First-principles data

SiBrI3 on the Mo/Si-terminated (110) surface of tetragonal MoSi2 was studied in r²SCAN+rVV10//rev-vdW-DF2 (remark: the same calculation in rev-vdW-DF2 missed its lab check on binding energies), where its harmonic free energy of adsorption at 10 Pa (200 °C) equals -1.66 eV, its harmonic free energy of adsorption at 10 Pa (300 °C) equals -1.39 eV and its harmonic free energy of adsorption at 10 Pa (400 °C) equals -1.12 eV. Within r²SCAN ΔSCF on r²SCAN+rVV10 geometries, a Zr atom (bonded to 4 N, and to 2 O of the surface) of intact adsorbed Zr(NEtMe)4 on (-111)-oriented monoclinic ZrO2 after surface hydroxylation (4.5 × 10¹⁴ OH/cm² in bridging sites) (adsorbed at an areal density of 0.75/nm²) (remark: its lab check passed, but had no case like this; a bond of the surface opens; less sure for a transition metal in a compound) is found to have a core-level Zr 3d5/2 binding-energy shift (relative to the substrate's own line) of -0.38 eV, an initial-state part of the Zr 3d5/2 shift (relative to the substrate's own line) of -0.11 eV and a final-state (screening) part of the Zr 3d5/2 shift (relative to the substrate's own line) of -0.27 eV. Ir on Al's site in alpha-Al2O3 (R-3c) (charge +2, spin 1, about C1 symmetry, nucleus: O with 3 Al at 1.88 to 2.04 Å and 1 Ir at 1.93 Å, 1.93 Å from the atom with the most spin) was studied in r²SCAN on HSE06 geometries, where its quadrupole coupling eQVzz/h of ¹⁷O equals -4.80 MHz and its net spin on the atom (in its Voronoi cell) equals 0.133 electrons. The N PKA in disilicon dinitride oxide (sinoite structure, c < b < a, PKA bonded to 3 Si, 200-atom supercell, 0 K, recoil along [0.71 -0.33 1], 32° from the direction to a bonded neighbor, impact parameter 0.9 Å with the Si atom 1.4 Å ahead) was studied in r²SCAN molecular dynamics (remark: this method missed its lab check in oxides; from the kinematics of one head-on collision with a free atom), where its minimum H ion energy to give the threshold recoil (for any lasting damage) equals 113 eV, its minimum He ion energy to give the threshold recoil (for any lasting damage) equals 41.1 eV, its minimum B ion energy to give the threshold recoil (for any lasting damage) equals 28.9 eV, its minimum F ion energy to give the threshold recoil (for any lasting damage) equals 29.1 eV, its minimum Ar ion energy to give the threshold recoil (for any lasting damage) equals 36.9 eV and its minimum As ion energy to give the threshold recoil (for any lasting damage) equals 53.5 eV. The vacancy–hydrogen complex (v_Al–H_i) in rhombohedral lanthanum aluminate (R-3c) (q = -2) was studied in r²SCAN (remark: such values missed their lab check, which had only other elements), where its initial-state Al 2p binding-energy shift from the perfect crystal (one atom 4.3 Å from the defect's centre) equals -0.47 eV. Within PW6B95-D3(BJ)//ωB97X-D3(BJ), the reaction of SiF(CH3)3 with HF to form SiF2(CH3)2 and CH4 in the gas phase is found to have a reaction enthalpy at 298 K of -160.1 kJ/mol. In solute in rhenium (P63/mmc) was studied in r²SCAN (remark: this method missed its lab check on differences between solutes), where its equilibrium activation energy of diffusion by vacancies, from its most stable site equals 4.72 eV. An O atom (bonded to C, and to Ti of the surface; one of 2 alike) of intact adsorbed Mo(CO)6 on clean anatase TiO2(101) surface (adsorbed at an areal density of 0.86/nm²) was studied in HSE06 ΔSCF on r²SCAN+rVV10 geometries (remark: not checked against measurements), where its core-level O 1s binding-energy shift (relative to O bonded to C in gaseous hexacarbonylmolybdenum) equals -0.29 eV.